compound & space group & case & theory & remark & result \\
\hline
c-BAs & - & hydrogen interstitial (H_{i}), in the lowest form on its migration path & r2SCAN meta-GGA & not checked against measurements & P_min (q = +1, EF at VBM), lowest principal value of the elastic dipole tensor Pij (P > 0 for expansion) 4.2 eV; intermediate principal double-force moment of the defect (elastic dipole, positive = expansive), charge +1, Fermi level at the top of the valence band 4.3 eV; elastic dipole tensor, max. principal value (q = +1, EF at VBM, > 0 for expansion) 13.4 eV \\
alpha-quartz SiO2 & P3221, #154 & selenium substituting for oxygen (Se_{O}), in its lowest form at each charge & DD-r2SCAN & not checked against measurements & lowest principal elastic dipole moment at charge 0 (positive sign: defect expands the lattice) 2.9 eV; middle principal value of the elastic dipole tensor Pij at q = 0 (positive = expands the crystal) 5.2 eV; P1 in the 0 charge state (elastic dipole principal values ordered P1 ≥ P2 ≥ P3, positive for dilatation of the crystal) 13.0 eV \\
β-SiC & - & interstitial carbon (C_{i}), in its lowest form at each charge & HSE06 hybrid DFT & not checked against measurements & P_min (q = +1, EF at VBM), lowest principal value of the elastic dipole tensor Pij (P > 0 for expansion) 8.6 eV; intermediate principal double-force moment of the defect (elastic dipole, positive = expansive), charge +1, Fermi level at the top of the valence band 18.4 eV; elastic dipole tensor, max. principal value (q = +1, EF at VBM, > 0 for expansion) 24.2 eV \\
hcp Co & - & silver–vacancy defect pair (Ag_{Co}–V_{Co}), in the lowest form on its migration path & DFT (PBEsol) & a rival form or path lies close; the same calculation in RPBE missed its lab check & lowest eigenvalue of the elastic dipole tensor (positive for lattice expansion) 1.7 eV; second-largest principal component of the elastic dipole tensor (positive if the defect expands the lattice) 4.1 eV; highest principal component of the elastic dipole tensor, P_max (positive for expansion of the host) 6.9 eV \\
hexagonal La2O3 & P-3m1 & Co on La's site, in its lowest form at each charge & r2SCAN meta-GGA & the supercell may bias an open shell's anisotropy; not checked against measurements & P_min (q = -2, EF at VBM), lowest principal value of the elastic dipole tensor Pij (P > 0 for expansion) 0.0 eV; intermediate principal double-force moment of the defect (elastic dipole, positive = expansive), charge -2, Fermi level at the top of the valence band 6.4 eV; elastic dipole tensor, max. principal value (q = -2, EF at VBM, > 0 for expansion) 7.4 eV \\
zinc-blende GaP & - & silicon–hydrogen defect pair (Si_{Ga}–H_{i}), in its lowest form at each charge & r2SCAN meta-GGA & the pair may not be bound; not checked against measurements & P_min (q = +2, EF at VBM), lowest principal value of the elastic dipole tensor Pij (P > 0 for expansion) 3.7 eV; intermediate principal double-force moment of the defect (elastic dipole, positive = expansive), charge +2, Fermi level at the top of the valence band 3.9 eV; elastic dipole tensor, max. principal value (q = +2, EF at VBM, > 0 for expansion) 9.0 eV \\
Si2N2O & Cmc21, #36 & carbon substituting for nitrogen (C_{N}), in its lowest form at each charge & HSE06 hybrid DFT & not checked against measurements & P_min (q = -1, EF at VBM), lowest principal value of the elastic dipole tensor Pij (P > 0 for expansion) 3.0 eV; intermediate principal double-force moment of the defect (elastic dipole, positive = expansive), charge -1, Fermi level at the top of the valence band 7.2 eV; elastic dipole tensor, max. principal value (q = -1, EF at VBM, > 0 for expansion) 9.0 eV \\
hexagonal GaN & - & fluorine interstitial (F_{i}), in its lowest form at each charge & r2SCAN meta-GGA & not checked against measurements & P_min (q = -1, EF at VBM), lowest principal value of the elastic dipole tensor Pij (P > 0 for expansion) 9.1 eV; intermediate principal double-force moment of the defect (elastic dipole, positive = expansive), charge -1, Fermi level at the top of the valence band 9.1 eV; elastic dipole tensor, max. principal value (q = -1, EF at VBM, > 0 for expansion) 12.3 eV \\
diamond cubic Si & Fd-3m & O on Si's site, in its lowest form at each charge & HSE06 hybrid DFT & - & lowest principal elastic dipole moment at charge 0 (positive sign: defect expands the lattice) -16.9 eV; middle principal value of the elastic dipole tensor Pij at q = 0 (positive = expands the crystal) -15.3 eV; P1 in the 0 charge state (elastic dipole principal values ordered P1 ≥ P2 ≥ P3, positive for dilatation of the crystal) 3.3 eV \\
rutile GeO2 & P42/mnm, #136 & cobalt substituting for germanium (Co_{Ge}), in its lowest form at each charge & DD-r2SCAN & the supercell may bias an open shell's anisotropy; not checked against measurements & lowest principal elastic dipole moment at charge 0 (positive sign: defect expands the lattice) -4.3 eV; middle principal value of the elastic dipole tensor Pij at q = 0 (positive = expands the crystal) -2.7 eV; P1 in the 0 charge state (elastic dipole principal values ordered P1 ≥ P2 ≥ P3, positive for dilatation of the crystal) -2.0 eV \\
cassiterite (SnO2) & - & indium interstitial (In_{i}), in the lowest form on its migration path & DFT (PBEsol) & a rival form or path lies close; not checked against measurements & P_min (q = +3, EF at VBM), lowest principal value of the elastic dipole tensor Pij (P > 0 for expansion) 12.1 eV; intermediate principal double-force moment of the defect (elastic dipole, positive = expansive), charge +3, Fermi level at the top of the valence band 17.8 eV; elastic dipole tensor, max. principal value (q = +3, EF at VBM, > 0 for expansion) 25.7 eV \\
o-HfO2 & Pca21, #29 & carbon–vacancy defect pair (C_{O}–V_{O}), in the lowest form on its migration path & DFT (PBEsol) & a rival form or path lies close; not checked against measurements & P_min (q = -2, EF at VBM), lowest principal value of the elastic dipole tensor Pij (P > 0 for expansion) 4.2 eV; intermediate principal double-force moment of the defect (elastic dipole, positive = expansive), charge -2, Fermi level at the top of the valence band 6.9 eV; elastic dipole tensor, max. principal value (q = -2, EF at VBM, > 0 for expansion) 12.5 eV \\
bixbyite In2O3 & Ia-3, #206 & vanadium substituting for indium, in its lowest form at each charge & DD-r2SCAN & not checked against measurements & P_min (q = +2, EF at VBM), lowest principal value of the elastic dipole tensor Pij (P > 0 for expansion) -8.3 eV; intermediate principal double-force moment of the defect (elastic dipole, positive = expansive), charge +2, Fermi level at the top of the valence band -8.2 eV; elastic dipole tensor, max. principal value (q = +2, EF at VBM, > 0 for expansion) -4.4 eV \\
monoclinic Ga2O3 & - & carbon–magnesium defect pair (C_{O}–Mg_{Ga}), in its lowest form at each charge & DD-r2SCAN & the pair may not be bound; the supercell may bias an open shell's anisotropy; not checked against measurements & P_min (q = -2, EF at VBM), lowest principal value of the elastic dipole tensor Pij (P > 0 for expansion) 14.1 eV; intermediate principal double-force moment of the defect (elastic dipole, positive = expansive), charge -2, Fermi level at the top of the valence band 16.3 eV; elastic dipole tensor, max. principal value (q = -2, EF at VBM, > 0 for expansion) 17.5 eV \\
InGaZnO4 & P2/m, #10 & lithium–nitrogen defect pair (Li_{Zn}–N_{O}), with its cations ordered, in its lowest form at each charge & r2SCAN meta-GGA & the supercell may bias an open shell's anisotropy; not checked against measurements & P_min (q = +3, EF at VBM), lowest principal value of the elastic dipole tensor Pij (P > 0 for expansion) 8.2 eV; intermediate principal double-force moment of the defect (elastic dipole, positive = expansive), charge +3, Fermi level at the top of the valence band 12.7 eV; elastic dipole tensor, max. principal value (q = +3, EF at VBM, > 0 for expansion) 23.8 eV \\
wurtzite AlN & P63mc & Li on Al's site next to interstitial H, in its lowest form at each charge & HSE06 hybrid DFT & not checked against measurements & lowest principal elastic dipole moment at charge 0 (positive sign: defect expands the lattice) 5.8 eV; middle principal value of the elastic dipole tensor Pij at q = 0 (positive = expands the crystal) 8.4 eV; P1 in the 0 charge state (elastic dipole principal values ordered P1 ≥ P2 ≥ P3, positive for dilatation of the crystal) 9.1 eV \\
periclase (MgO) & - & sodium–hydrogen defect pair (Na_{Mg}–H_{i}), in its lowest form at each charge & HSE06 hybrid DFT & not checked against measurements & lowest principal elastic dipole moment at charge 0 (positive sign: defect expands the lattice) 5.2 eV; middle principal value of the elastic dipole tensor Pij at q = 0 (positive = expands the crystal) 9.8 eV; P1 in the 0 charge state (elastic dipole principal values ordered P1 ≥ P2 ≥ P3, positive for dilatation of the crystal) 10.6 eV \\
monoclinic ZrO2 & P21/c, #14 & carbon–hydrogen defect pair (C_{O}–H_{i}), in its lowest form at each charge & DD-r2SCAN & not checked against measurements & P_min (q = -1, EF at VBM), lowest principal value of the elastic dipole tensor Pij (P > 0 for expansion) 5.8 eV; intermediate principal double-force moment of the defect (elastic dipole, positive = expansive), charge -1, Fermi level at the top of the valence band 9.8 eV; elastic dipole tensor, max. principal value (q = -1, EF at VBM, > 0 for expansion) 12.8 eV \\
C54-TiSi2 & - & silver–vacancy defect pair (Ag_{Ti}–V_{Ti}), in the lowest form on its migration path & RPBE & a rival form or path lies close; not checked against measurements & lowest eigenvalue of the elastic dipole tensor (positive for lattice expansion) -4.2 eV; second-largest principal component of the elastic dipole tensor (positive if the defect expands the lattice) 2.2 eV; highest principal component of the elastic dipole tensor, P_max (positive for expansion of the host) 4.6 eV \\
bcc Mo & - & nitrogen interstitial (N_{i}), in the lowest form on its migration path & DFT (PBEsol) & this method missed its lab check & lowest eigenvalue of the elastic dipole tensor (positive for lattice expansion) 6.4 eV; second-largest principal component of the elastic dipole tensor (positive if the defect expands the lattice) 6.4 eV; highest principal component of the elastic dipole tensor, P_max (positive for expansion of the host) 26.1 eV \\
zircon-type HfSiO4 & - & manganese substituting for hafnium (Mn_{Hf}), in its lowest form at each charge & DD-r2SCAN & the supercell may bias an open shell's anisotropy; not checked against measurements & P_min (q = -1, EF at VBM), lowest principal value of the elastic dipole tensor Pij (P > 0 for expansion) -10.3 eV; intermediate principal double-force moment of the defect (elastic dipole, positive = expansive), charge -1, Fermi level at the top of the valence band -6.6 eV; elastic dipole tensor, max. principal value (q = -1, EF at VBM, > 0 for expansion) 3.2 eV \\
cubic Sc2O3 & Ia-3, #206 & vacancy–vacancy defect pair (V_{O}–V_{Sc}), in its lowest form at each charge & DD-r2SCAN & the supercell may bias an open shell's anisotropy; not checked against measurements & P_min (q = -2, EF at VBM), lowest principal value of the elastic dipole tensor Pij (P > 0 for expansion) 4.8 eV; intermediate principal double-force moment of the defect (elastic dipole, positive = expansive), charge -2, Fermi level at the top of the valence band 6.8 eV; elastic dipole tensor, max. principal value (q = -2, EF at VBM, > 0 for expansion) 12.1 eV \\
zinc-blende SiGe & F-43m, #216 & phosphorus–antimony defect pair (P_{Ge}–Sb_{Si}), an ordered alloy, in its lowest form at each charge & HSE06 hybrid DFT & not checked against measurements & P_min (q = +1, EF at VBM), lowest principal value of the elastic dipole tensor Pij (P > 0 for expansion) 2.4 eV; intermediate principal double-force moment of the defect (elastic dipole, positive = expansive), charge +1, Fermi level at the top of the valence band 2.4 eV; elastic dipole tensor, max. principal value (q = +1, EF at VBM, > 0 for expansion) 10.8 eV \\
C11b MoSi2 & - & aluminum substituting for molybdenum (Al_{Mo}) & DFT (PBEsol) & not checked against measurements & lowest eigenvalue of the elastic dipole tensor (positive for lattice expansion) 1.2 eV; second-largest principal component of the elastic dipole tensor (positive if the defect expands the lattice) 6.3 eV; highest principal component of the elastic dipole tensor, P_max (positive for expansion of the host) 6.3 eV \\